With HSE06, we obtain for Zn on Al's site next to interstitial Cu in alpha-Al2O3 (R-3c) (charge +1, spin 1/2, about C1 symmetry, nucleus: Cu with 6 O at 1.95 to 2.09 Å, 1 Zn at 2.18 Å and 1 Al at 2.28 Å, part of the defect and with the most spin) a Voronoi spin population of the atom of 0.704 electrons, a Ns↑ − Ns↓ in the atom's PAW sphere of 0.003 electrons, a PAW-sphere p spin population of the atom of -0.004 electrons and an integrated d spin density inside the atomic PAW sphere of 0.712 electrons.

With HSE06 ΔSCF, we obtain for an N atom (bonded to 1 Si at 1.69 Å and 3 Ga at 1.98 to 2.04 Å; bonded to the added Si; 1.5 Å into the GaN from the interface at the Ga face (0001) of GaN) at a Ga dangling bond (backed by three N) with Si in place of the Ga (charge +2; 1.3 Å into the GaN from the interface at the Ga face (0001) of GaN) in a stack of SiO₂/GaN (polar faces) (remark: atoms' shifts narrowly missed their lab check; one small model of the interface) a change in the same atom's N 1s binding energy on introducing the defect of 1.90 eV.

Calculations on solid Cr(C8H11N)(CO)3 (C8H11N has SMILES CN(C)c1ccccc1) (molecular solid, space group: P1̄, formula units per primitive cell: 4) with PBE0-D4//rev-vdW-DF2 (remark: the same calculation in rev-vdW-DF2 missed its lab check on differences between like compounds; melting and decomposition are ignored; this method overstates metal-organics' vapor pressures, on average over tenfold) yield a log10 of the 25 °C saturation vapor pressure in Pa of -2.5, a log10 of the 100 °C saturation vapor pressure in Pa of 1.2, a log10 of the 150 °C saturation vapor pressure in Pa of 3.0, a log10 of the 200 °C saturation vapor pressure in Pa of 4.3 and a T_subl at p_sat = 1 Torr of 397 K.

With r2SCAN, we obtain for C diffusion along the Σ11 (113)[11̄0] symmetric tilt grain boundary in fcc Au (remark: this method missed its lab check) a diffusion activation energy along [11̄0], including any defect formation of 0.60 eV, a diffusion activation energy along [332̄], including any defect formation of 0.79 eV, a change in diffusion activation energy from bulk to boundary (direction of lowest activation energy) of 0.08 eV and a Qgb − Qv + E_seg (minimum over directions, E_seg < 0 for segregation) of -0.47 eV.